Task: estimate the LDA result for TaSiAs (space group P4/nmm).
Answer: mean density of states in a window of roughly ±0.2 eV centred on EF 0.234 states/eV per atom

Task: estimate the PET-MAD-S 1.6+D3(BJ) (machine-learned potential) result for monoclinic W2GaCuO8 (space group P2) ((001)-plane biaxial strain: -1.5%).
Answer: energy difference ΔE with respect to the unstrained lattice 3.723 meV atom⁻¹ and half-trace of the in-plane stress tensor (compression negative) -3.895 GPa

Task: estimate the PBE result for orthorhombic Mo2TiReTe8 (space group Pmm2).
Answer: mean density of states in a window of roughly ±0.4 eV centred on EF 0.591 states/eV per atom, spin polarisation near the Fermi level 2.34 % and largest local magnetic moment (spin contribution) 0.187 Bohr magnetons

Q: What does PBEsol give for Pd2Ag7Cu3Sn4 (space group Pm) (-1.2% uniaxial strain along [001])?
A: The length of lattice vector a is 5.797 Å, the b lattice parameter is 4.605 Å, the lattice parameter c is 9.975 Å, the calculated density is 10.19 g/cm³, the mean distance to the closest neighbouring atom is 2.767 Å and the d_min(Pd–first shell) is 2.741 Å.

Q: What does WC give for monoclinic In2CaC2 (space group P2/m)?
A: The mean density of states in a window of roughly ±0.2 eV centred on EF is 0.284 states/eV per atom.

Task: estimate the r²SCANh result for ZrTi3O8 (space group C222).
Answer: theoretical Eg 3.5 eV

Task: estimate the PBE result for trigonal AlZrN2 (space group P-3m1).
Answer: mean atomic volume 11 A^3/atom

Q: What does PBEsol give for monoclinic Ni2NbZr (space group Pm) (-3.6% uniaxial deformation along [010])?
A: The mean atomic volume is 15 A^3/atom.

Q: What does r2SCAN give for hexagonal NbGaSe2Te2 (space group P-6m2)?
A: The theoretical Eg is 0.0 eV.

Q: What does LDA give for HgGa2As2 (space group Cmmm)?
A: The mean atomic volume is 20 A^3/atom.

Task: estimate the r2SCAN result for MgZnO2 (space group C2/m).
Answer: mean atomic volume 10 A^3/atom

Task: estimate the PET-OMAD-S (machine-learned potential) result for trigonal CdGeNBi (space group P3m1) (pressure: 2 GPa).
Answer: mean atomic volume 22 A^3/atom

Task: estimate the HSE06+D3(BJ) result for tetragonal Au2AgN (space group P4/mmm) ((001)-plane biaxial strain: -0.5%) (remark: doubtful: it includes the strain energy of another functional's geometry).
Answer: energy difference ΔE with respect to the unstrained lattice 0.656 meV atom⁻¹

Task: estimate the PBE result for trigonal Sn2AgCo (space group P-3m1).
Answer: theoretical Eg 0.0 eV

Task: estimate the GFN1-xTB (tight binding) result for monoclinic AlGa6N7 (space group C2/m) ((100)-plane biaxial strain: -0.5%) (remark: doubtful: it relaxed to a cell whose proportions differ from the given one's by over 8%).
Answer: energy difference ΔE with respect to the unstrained lattice 0.330 meV atom⁻¹ and half-trace of the in-plane stress tensor (compression negative) -0.971 GPa

Task: estimate the PBE result for monoclinic ordered TiVSi1.5Ge0.5 (space group Pm) (-2.4% uniaxial deformation along [100]).
Answer: mean atomic volume 14 A^3/atom

Q: What does RPBE give for monoclinic SnK2Cl6 (remark: doubtful: it includes the strain energy of another functional's geometry)?
A: The total-energy difference E − E_Fm-3m is -12.94 meV atom⁻¹.

Task: estimate the revPBE result for a two-dimensional crystal of MoSeTe (uniaxially strained in-plane by +0.75%, normal to a shortest lattice vector) (remark: doubtful).
Answer: ionisation energy 5.4 eV

Task: estimate the rSCAN result for Ga3P2As (space group P3m1) (remark: doubtful).
Answer: CBM effective mass 0.20 m_e

Q: What does HSE06 give for trigonal ordered WSe0.5Te1.5 (space group P3m1)?
A: The theoretical Eg is 1.0 eV.

Task: estimate the HSE06@PBE result for GaAl2P3 (space group P3m1).
Answer: theoretical Eg 2.3 eV

Task: estimate the GFN1-xTB (tight binding) result for monoclinic ordered W0.5Mo0.5SSe (space group Pm) (+3% equibiaxial strain in (001), other strain components zero) (remark: doubtful: it relaxed to a cell whose proportions differ from the given one's by over 8%).
Answer: hole conductivity effective mass (directional harmonic mean) 0.859 m_e, energy difference ΔE with respect to the unstrained lattice 19.10 meV atom⁻¹ and half-trace of the in-plane stress tensor (compression negative) 5.333 GPa

Q: What does PBEsol give for trigonal ordered WSe0.25Te1.75 (space group P3m1) (remark: doubtful)?
A: The hole conductivity effective mass (directional harmonic mean) is 1.268 m_e.

Experimentally, NbC (face-centred cubic, Fm-3m) has a density of 7.82 g/cm³.
Task: estimate the PBEsol result for NbC (space group R3m).
Answer: calculated density 6.329 g/cm³, mean distance to the closest neighbouring atom 2.067 Å, length of lattice vector a 3.431 Å, lattice parameter c 56.69 Å and Nb-site bond length averaged over the 4 nearest neighbours 2.077 Å